Simulation summary

| compound | symmetry | functional | formation energy [eV/atom] |
|---|---|---|---|
| monoclinic Cs3Hg4 | C2/m | r²SCAN+rVV10 | -0.3 |